{"compound": "otherwise H-covered Si(001)-2×1", "system": "band of the bend of SiH bonded to three Si (4 modes per cell) at the reacting site after the step Cl* + H* → HCl(g) (with one atom from each of two neighbouring top atoms that aren't dimerised (SiH-Cl and SiH-H); each site atom also has an outer H), 2.4 nm² cell", "method": "r²SCAN+rVV10", "remark": "not checked against measurements; this method's intensities are noisy on Si and Ge, and weak ones by twofold or more; the product may have lower forms", "IR intensity per cell with the field normal to the surface [km/mol]": 0.7}
{"compound": "hydroxylated rutile SnO2(110), with 4.7 terminal OH and 4.7 bridging OH per nm²", "system": "band of the bend of OH bonded to two Sn (the lower in wavenumber of 2 such; 6 modes per cell), 1.3 nm² cell", "method": "DFT (PBEsol)", "remark": "not checked against measurements; rough, from few k-points", "infrared intensity per cell, sum of the two in-plane polarizations [km/mol]": 1100}
{"compound": "amorphous SiO2 slab bearing 4.1 OH per square nanometer of surface", "system": "band of the C-H stretch of CH3 bonded to N (one mode per cell) at the reacting site after the step O-H* + SiMe3(NMe2) → O-SiMe2(NMe2)* + CH4, 1.5 nm² cell", "method": "DFT (PBEsol)", "remark": "not checked against measurements; one small patch, and a learned potential made the glass; the product may have lower forms", "IR intensity per cell with the field normal to the surface [km/mol]": 0.0}
{"compound": "hydroxylated α-Al2O3(0001) slab bearing 15.3 bridging OH per square nanometer of surface", "system": "band of the bend of OH bonded to two Al (the highest in wavenumber of 3 such; 4 modes per cell) at the reacting site before the step O-H* + O-HfCl3* → (O)2HfCl2* + HCl (earlier: HfCl4 binds at O-H and loses Cl as HCl), 1.4 nm² cell", "method": "DFT (PBEsol)", "remark": "not checked against measurements", "IR intensity per cell with the field normal to the surface [km/mol]": 63}
{"compound": "β-Si3N4(10-10) with 4.5 NH2 and 4.5 NH per nm²", "system": "band of the scissor of NH2 bonded to Si (6 modes per cell), 1.3 nm² cell", "method": "rev-vdW-DF2", "remark": "not checked against measurements", "IR intensity per cell with the field normal to the surface [km/mol]": 110}
{"compound": "Si0.5Ge0.5(100), with OH on each dimer's Si and H on its Ge, on alternate sides of the row", "system": "band of the bend of GeH bonded to three Si (mixed with the bend of GeH bonded to two Ge and Si; 2 modes per cell), 1.2 nm² cell", "method": "rev-vdW-DF2", "remark": "not checked against measurements; one random arrangement of the alloy", "IR intensity per cell with the field normal to the surface [km/mol]": 1.4}
{"compound": "TiN(111), with a full layer of NH in the places of the next N", "system": "band of the antisymmetric Ti-N stretch of NH bonded to three Ti (mixed with the skeletal bend at NH bonded to three Ti; 6 modes per cell), 0.9 nm² cell", "method": "r²SCAN+rVV10", "remark": "not checked against measurements; an idealized termination; less sure, as it couples to atoms that were held", "IR intensity per cell with the field normal to the surface [km/mol]": 0.0}
{"compound": "AlN(10-10) fully covered with Al–OH and N–H groups (one adsorbate per top-layer Al or N)", "system": "band of the bend of NH bonded to three Al (10 modes per cell), 0.9 nm² cell", "method": "DFT (PBEsol)", "remark": "not checked against measurements; rough, from few k-points", "infrared intensity per cell, sum of the two in-plane polarizations [km/mol]": 2700}